PET-OMat-S (machine-learned potential) run on MgI2, neutral Mg-on-I antisite defect (Mg_I) in a sheet, 36-atom simulation cell, I-rich chemical potentials finished: defect formation enthalpy ΔHf = 7.1 eV
DFT (LDA) run on Fe4Co3Pd in #229, neutral vacancy on the Co sublattice (V_Co), supercell size: 32 atoms, reference: pure elements finished: defect formation enthalpy ΔHf = 1.6 eV
DFT-PBEsol run on GaVC2 in #160, neutral vacancy on the C sublattice (v_C) (next to 1 Ga and 3 V), supercell size: 28 atoms, reference: pure elements (remark: doubtful: it includes the strain energy of another functional's geometry) finished: defect formation enthalpy ΔHf = 1.6 eV
DFT-PBE run on pyrite-type RuO2, neutral N interstitial (N_i), 24-atom simulation cell, O-rich chemical potentials (remark: doubtful: it includes the strain energy of another functional's geometry) finished: defect formation enthalpy ΔHf = 5.7 eV
DFT-r2SCAN run on CaCl2 in Fm-3m, neutral Cl vacancy, 24-atom cell, Cl-rich finished: defect formation enthalpy ΔHf = 4.7 eV
DFT-r2SCAN run on In2GaAs2Sb in P3m1, neutral In vacancy (next to 4 As), 24-atom cell, from the pure elements (remark: doubtful: it includes the strain energy of another functional's geometry) finished: defect formation enthalpy ΔHf = 3.7 eV
DFT-PBEsol run on ScGaAl2O6 in #146, neutral vacancy on the O sublattice (V_O) (site 2 of 2), supercell size: 40 atoms, reference: pure elements finished: defect formation enthalpy ΔHf = 5.7 eV
MACE-MPA-0 (machine-learned potential) run on ZrRuP in #157, neutral Ru-on-P antisite defect (Ru_P) (next to 6 Ru and 3 Zr), supercell size: 27 atoms, reference: pure elements finished: defect formation enthalpy ΔHf = 2.7 eV
PET-OMat-S (machine-learned potential) run on Ba3Hf2SnO9 in P-3m1, neutral Sn-on-Hf antisite, 30-atom cell, from the pure elements finished: defect formation enthalpy ΔHf = 6.0 eV
PBE+D3(BJ) run on GaAlP2 in P-4m2, neutral H interstitial, 32-atom cell, from the pure elements (remark: doubtful: it includes the strain energy of another functional's geometry) finished: defect formation enthalpy ΔHf = 1.9 eV
DFT-PBEsol run on CdZn5S6 in #156, neutral vacancy on the Zn sublattice (V_Zn) (site 2 of 5), supercell size: 36 atoms, reference: pure elements finished: defect formation enthalpy ΔHf = 4.0 eV
MACE-MPA-0 (machine-learned potential) run on Ga2BAs3 in #156, neutral vacancy on the B sublattice (V_B), supercell size: 24 atoms, reference: pure elements finished: defect formation enthalpy ΔHf = -0.2 eV
SevenNet-0 (machine-learned potential) run on Hf3ZrO8 in #121, neutral vacancy on the O sublattice (V_O) (next to 1 Hf and 1 Zr), supercell size: 24 atoms, reference: pure elements finished: defect formation enthalpy ΔHf = 6.5 eV
DFT-r2SCAN run on ScTaC2 in #166, neutral B interstitial (B_i), supercell size: 28 atoms, reference: pure elements (remark: doubtful: it includes the strain energy of another functional's geometry) finished: defect formation enthalpy ΔHf = 2.4 eV
DFT-PBE run on NbWCN in #25, neutral vacancy on the N sublattice (V_N), supercell size: 32 atoms, reference: pure elements finished: defect formation enthalpy ΔHf = 3.8 eV
DFT-PBEsol run on NbS in #164, neutral C interstitial (C_i), 36-atom simulation cell, Nb-rich chemical potentials finished: defect formation enthalpy ΔHf = 3.1 eV
DFT (LDA) run on Sn2S2SeTe in #156, neutral H interstitial (H_i), supercell size: 36 atoms, reference: pure elements (remark: doubtful: it includes the strain energy of another functional's geometry) finished: defect formation enthalpy ΔHf = 0.1 eV
DFT-PBE run on Al4N3P in #6, neutral vacancy on the Al sublattice (V_Al) (site 1 of 4), biaxially strained by +1.5% in the (001) plane (ordered-cell indices), supercell of 32 atoms, chemical potentials of the pure elements finished: defect formation enthalpy ΔHf = 3.0 eV
vdW-DF-C09 run on Ba2TiPbO6 in #99, neutral Ti self-interstitial (Ti_i), supercell size: 30 atoms, reference: pure elements (remark: doubtful: it includes the strain energy of another functional's geometry) finished: defect formation enthalpy ΔHf = -2.7 eV
DFT-PBEsol run on Sn2GeSiO8 in Cmm2, neutral Si-on-Ge antisite, 48-atom cell, from the pure elements (remark: doubtful) finished: defect formation enthalpy ΔHf = -2.6 eV
SevenNet-0 (machine-learned potential) run on SiGe in #51, neutral vacancy on the Si sublattice (V_Si), biaxial ε∥ = -1.2% in (100) ({110} in cubic indices), 32 atoms/cell, Si-rich chemical potentials finished: defect formation enthalpy ΔHf = 1.6 eV
PET-MAD-S 1.6 (machine-learned potential) run on covellite CuS, neutral vacancy on the Cu sublattice (V_Cu) (4-fold site), 36-atom simulation cell, Cu-rich chemical potentials finished: defect formation enthalpy ΔHf = 1.0 eV
DFT-PBEsol run on Cd4S2SeTe in R3m, neutral Cd vacancy (next to 1 S and 3 Se), 32-atom cell, from the pure elements finished: defect formation enthalpy ΔHf = 3.0 eV
DFT-PBEsol run on TaWN2 in #25, neutral vacancy on the Ta sublattice (V_Ta), supercell size: 32 atoms, reference: pure elements finished: defect formation enthalpy ΔHf = 0.2 eV